Compound, Space group, Case, Theory, Remark, Result
La4Sn2O, I4/mmm, -, PBEsol, "doubtful: the average over energy may be far from the value at the Fermi level itself, and can even change the other way", density of states within about 0.2 eV of the Fermi level 1.138 states/eV per atom
V7Si, I4/mmm, -, PBEsol, -, density of states within about 0.2 eV of the Fermi level 1.358 states/eV per atom
Mn3AlB4, Pmmm, +2% (001) biaxial strain, r²SCAN+rVV10, -, density of states within about 0.2 eV of the Fermi level 0.498 states/eV per atom; spin polarisation near the Fermi level -45.94 %; largest spin moment on one atom 2.672 μB
CuFeP2, P21/m, -, r2SCAN, -, density of states within about 0.2 eV of the Fermi level 0.372 states/eV per atom
MoRu4Co3, Cmm2, -, OFR2, -, density of states within about 0.2 eV of the Fermi level 1.018 states/eV per atom; spin polarisation near the Fermi level -3.03 %; largest spin moment on one atom 0.939 μB
PbSn2ZnTe4, P4mm, -, r2SCAN, -, density of states within about 0.2 eV of the Fermi level 0.136 states/eV per atom
TaSbRh6, P4/mmm, -2.4% [110] uniaxial strain, PBEsol, -, "density of states within about 0.2 eV of the Fermi level 0.609 states/eV per atom; energy relative to the unstrained cell 10.88 meV/atom; uniaxial stress, positive in tension -10.31 GPa"
Ga3Sn5, Pmmm, -, LDA, doubtful, density of states within about 0.2 eV of the Fermi level 0.420 states/eV per atom
CdSnBi2, Pmmn, -, revTPSS, -, density of states within about 0.2 eV of the Fermi level 0.500 states/eV per atom
SrNiGa6, P4/mmm, -, HSE06, -, density of states within about 0.2 eV of the Fermi level 0.216 states/eV per atom
LaY2Co2B2C3, I4/mmm, -, PBEsol, -, density of states within about 0.2 eV of the Fermi level 0.706 states/eV per atom; spin polarisation near the Fermi level -38.13 %; largest spin moment on one atom 0.465 μB
BaAuAg, C2/m, -2.25% [100] uniaxial strain, PBEsol, doubtful: the cell's symmetry or starting geometry may have kept it from a lower structure, "density of states within about 0.2 eV of the Fermi level 0.400 states/eV per atom; energy relative to the unstrained cell 2.061 meV/atom; uniaxial stress, positive in tension -1.109 GPa"